First-principles data

Hg1 La2 S4 [C2/m, No. 12] by r2SCAN+rVV10 -> E_form -1.8 eV/atom
LaPO4 [P6222] by r2SCAN -> ΔE(VB1–VB2) 0.03 eV
C6H12CuN2O4 [P21/c, No. 14] by r2SCAN+rVV10 -> ΔE_hull 153 meV atom⁻¹, E_coh per atom 4.43 eV/atom, volumetric mass density 2.00 g cm⁻³
Mn1 O11 Rb2 U3 [R-3c, No. 167] by r2SCAN+U -> 4p orbital population per Rb atom (occupied states) 5.9, band center ε_4p − E_VBM of occupied Rb states -9.24 eV, 3d orbital population per Mn atom (occupied states) 5.1, band center ε_3d − E_VBM of occupied Mn states -2.16 eV, 6d orbital population per U atom (occupied states) 1.7, band center ε_6d − E_VBM of occupied U states -3.77 eV